{"formula": "zirconium gold arsenide Zr₄AuAs", "sg": "No. 124", "case": "(101) slab, 8.4 Å slab", "xc": "DFT-r2SCAN", "work function Φ [eV]": 3.64}
{"formula": "hafnium titanium selenide HfTi₂Se₆", "sg": "No. 162", "case": "2D slab, layer count 1", "xc": "vdW-DF3-opt1", "remark": "doubtful", "work function Φ [eV]": 5.45}
{"formula": "beta-U₂N₃", "case": "(0001) slab, 11.3 Å slab", "xc": "DFT-r2SCAN", "work function Φ [eV]": 4.08}
{"formula": "Rh-Pt compound Rh₅Pt₂", "sg": "No. 139", "case": "(100) slab, 6.7 Å slab", "xc": "r²SCAN+SOC", "work function Φ [eV]": 4.72}
{"formula": "Mo-Fe-Pt-Ni compound MoFePtNi", "case": "thin (100)-oriented layer, about 7 Å thick, with manganese in place of the outermost iron", "xc": "optPBE-vdW", "remark": "doubtful", "work function Φ [eV]": 4.74}
{"formula": "Mn-Co-Ni compound Mn₄Co₃Ni", "sg": "No. 139", "case": "(100) slab, 8.0 Å slab", "xc": "DFT-PBEsol", "work function Φ [eV]": 4.81}
{"formula": "Sr-Ru-Ga compound SrRuGa", "sg": "No. 129", "case": "(101) slab, 15.1 Å slab", "xc": "DFT-r2SCAN", "work function Φ [eV]": 3.74}
{"formula": "Au-Cu-Sn compound Au₂Cu₂Sn", "sg": "No. 127", "case": "(100) slab, 13.8 Å slab", "xc": "DFT-PBEsol", "work function Φ [eV]": 4.55}
{"formula": "Ca-Y-Ru compound CaY₂Ru", "case": "thin (110)-oriented layer, film thickness ~10 Å, plane indexed on the ordered lattice, Mg replacing the outermost Ca atoms", "xc": "DFT-r2SCAN", "work function Φ [eV]": 3.35}
{"formula": "NbMo2Al8", "sg": "C2/m", "case": "(100) surface, 13.6 Å film", "xc": "DFT-HSE06", "work function Φ [eV]": 3.74}
{"formula": "zirconium nitride Zr₄N₅", "case": "thin (100)-oriented layer, ~11 Å thick", "xc": "DFT-PBEsol", "work function Φ [eV]": 2.53}
{"formula": "Fe-Zn-Ga compound Fe₄ZnGa", "sg": "No. 12", "case": "(110) slab, 14.0 Å slab", "xc": "DFT-HSE06", "work function Φ [eV]": 3.71}
{"formula": "indium aluminum antimonide In₂AlSb₃", "sg": "No. 59", "case": "(100) slab, 10.0 Å slab", "xc": "WC", "work function Φ [eV]": 4.17}
{"formula": "Fe-Pt compound Fe₇Pt₆", "sg": "No. 166", "case": "(101̄1) slab, 4.1 Å slab", "xc": "DFT-r2SCAN", "work function Φ [eV]": 4.79}
{"formula": "Rh-Pt-Pd compound RhPt₂Pd₈", "sg": "No. 12", "case": "(001) slab, 17.7 Å slab", "xc": "DFT-r2SCAN", "work function Φ [eV]": 4.91}
{"formula": "gallium antimonide GaSb", "case": "thin (100)-oriented layer, about 14 Å thick, with bismuth in place of the outermost antimony", "xc": "DFT-PBEsol", "work function Φ [eV]": 4.19}